DFT results

PBEsol gives HgAsP [C2] (uniaxial strain ε = -1.2% along [010]) a lattice constant a of 6.974 Å, a lattice constant b of 5.468 Å, a lattice constant c of 6.904 Å, a density of 7.981 g/cm³, a mean distance to the nearest neighbour of 2.470 Å and a shortest distance from Hg to its first shell of neighbours of 2.747 Å.
r2SCAN predicts that Cd<sub>2</sub>Ba [Cmmm] (fixed BaAg<sub>2</sub> cell) has a density of states within about 0.2 eV of the Fermi level of 0.797 states/eV per atom and a mean Fermi velocity of 4.768 10⁵ m/s.